{"compound": "amidinate species RuO(Me-amd) adsorbed on a (0001)-oriented ruthenium surface", "system": "Me-amd: N,N'-dimethylacetamidinate", "method": "rev-vdW-DF2", "remark": "this method missed its lab check", "formation energy (against Ru(s), CH4(g), NH3(g), H2O(g) and H2(g)) [eV]": 3.63}
{"compound": "SiHCl adsorbed on Si-terminated IrSi(011) (axes b < a < c)", "method": "optB88-vdW//rev-vdW-DF2", "remark": "the same calculation in rev-vdW-DF2 missed its lab check", "formation energy (against SiH4(g), HCl(g) and H2(g)) [eV]": -2.25}
{"compound": "interstitial O in a non-crystalline In-Ga-Zn mixed oxide (In:Ga:Zn = 10:1:1 by moles of metal)", "system": "site relaxing to a peroxide at q = 0, d(O–In) = 2.18, 2.26 Å on the first O and 2.16, 2.22 Å on the second, EF = E_CBM, μ_O = ½E(O2)", "method": "DFT-r2SCAN", "remark": "a learned potential made the glass; not checked against measurements, and a related check on crystals missed; one site in one model", "formation energy (charge 0) [eV]": 0.92, "formation energy (charge -2) [eV]": 0.06}
{"compound": "interstitial F in amorphous In-Zn oxide (In:Zn = 1:2)", "system": "at a site where it rests at charge -1 as a fluoride ion, with F bonded to Zn at 1.98 Å, Zn at 2.10 Å, Zn at 2.24 Å, Fermi level at the conduction band minimum, against ½F2", "method": "DFT-r2SCAN", "remark": "a learned potential made the glass; not checked against measurements; one site in one model; includes a lasting rearrangement of the glass", "formation energy (charge -1) [eV]": -2.54}
{"compound": "RuCl(CO) adsorbate on Ru/Si-terminated RuSi(110) in the CsCl structure", "method": "RPBE//rev-vdW-DF2", "remark": "the same calculation in rev-vdW-DF2 missed its lab check", "formation energy (against Ru(s), CH4(g), H2O(g), HCl(g) and H2(g)) [eV]": 1.59}
{"compound": "NbCl adsorbed on the (10-12) facet of NbSi2 with Si as the terminating layer", "method": "rev-vdW-DF2", "remark": "this method missed its lab check", "formation energy (against Nb(s), HCl(g) and H2(g)) [eV]": -1.93}
{"compound": "fluorine incorporated in place of oxygen in an amorphous In-Ga-O network (In-to-Ga ratio of 1 to 1)", "system": "O site with Ga–O = 2.02 Å and In–O = 2.09, 2.17, 2.33 Å before defect formation, EF = E_CBM, chemical potentials from ½F2 and ½O2", "method": "DFT-HSE06", "remark": "a learned potential made the glass; not checked against measurements; one site in one model", "formation energy (charge +1) [eV]": -0.39}
{"compound": "Ir vacancy in the (111) surface of fcc Ir", "system": "bulk-truncated surface, enlarged supercell with 150 sites", "method": "DFT-PBEsol", "remark": "not checked against measurements", "formation energy (against the bulk) [eV]": 1.95}